{"formula": "non-crystalline 75TiO₂·25Nb₂O₅", "xc": "r²SCAN", "remark": "a learned potential made the glass", "dielectric constant κ (static)": 28.1}
{"formula": "a-Fe₄₈Co₁₄Mo₆B₃₂", "xc": "r²SCAN", "remark": "a learned potential made the glass", "mass density [g cm⁻³]": 7.484, "average CN": 11.8, "average bond distance [angstrom]": 2.403, "formation energy [eV atom⁻¹]": -0.0236}
{"formula": "non-crystalline 77TiO₂·23SiO₂", "xc": "r2SCAN+rVV10", "remark": "a learned potential made the glass", "mass density [g cm⁻³]": 3.511, "Young's modulus [GPa]": 104, "mean coordination of the cations": 5.14, "average bond distance [angstrom]": 1.873, "formation energy [eV atom⁻¹]": -3.19}
{"formula": "amorphous Al51Ge49 oxide", "xc": "r2SCAN with HSE06's shift", "remark": "a learned potential made the glass", "calculated E_Tauc [eV]": 4.50, "index of refraction at 633 nm": 1.724}
{"formula": "amorphous Si50K30Na11P9 oxide", "xc": "r2SCAN+rVV10", "remark": "a learned potential made the glass", "mass density [g cm⁻³]": 2.373, "Young's modulus [GPa]": 35.9, "mean coordination of the cations": 4.93, "average bond distance [angstrom]": 2.204, "formation energy [eV atom⁻¹]": -2.72}
{"formula": "non-crystalline 77.2HfO₂·17Al₂O₃·5.8ZrO₂", "xc": "r2SCAN+rVV10", "remark": "a learned potential made the glass", "mass density [g cm⁻³]": 7.863, "Young's modulus [GPa]": 157, "mean coordination of the cations": 5.97, "average bond distance [angstrom]": 2.044, "formation energy [eV atom⁻¹]": -3.59}
{"formula": "amorphous As50Sb10Sn10Te30", "xc": "r2SCAN+rVV10", "remark": "a learned potential made the glass", "mass density [g cm⁻³]": 5.527, "Young's modulus [GPa]": 27.0, "average CN": 2.85, "average bond distance [angstrom]": 2.693, "formation energy [eV atom⁻¹]": 0.0501}
{"formula": "non-crystalline 89TiO₂·4.7Nb₂O₅·6.3PbO", "xc": "r2SCAN with HSE06's shift", "remark": "a learned potential made the glass", "calculated E_Tauc [eV]": 3.92, "index of refraction at 633 nm": 2.392}
{"formula": "non-crystalline Ge₂₉Se₇₁", "xc": "a learned potential", "mass density [g cm⁻³]": 3.889, "number density [atoms/nm³]": 30.36, "mean coordination number (MCN)": 2.588}
{"formula": "non-crystalline 70.8ZnO·20.5WO₃·6.2GeO₂·2.6Ga₂O₃", "xc": "r²SCAN", "remark": "a learned potential made the glass", "dielectric constant κ (static)": 13.9}
{"formula": "non-crystalline Sb₄₀Se₂₃S₃₇", "xc": "r2SCAN+rVV10", "remark": "a learned potential made the glass", "mass density [g cm⁻³]": 4.501, "Young's modulus [GPa]": 18.5, "average CN": 2.48, "average bond distance [angstrom]": 2.552, "formation energy [eV atom⁻¹]": -0.210}
{"formula": "amorphous Fe57Co20B18Ta5", "xc": "r²SCAN", "remark": "a learned potential made the glass", "mass density [g cm⁻³]": 8.385, "average CN": 12.3, "average bond distance [angstrom]": 2.491, "formation energy [eV atom⁻¹]": 0.0185}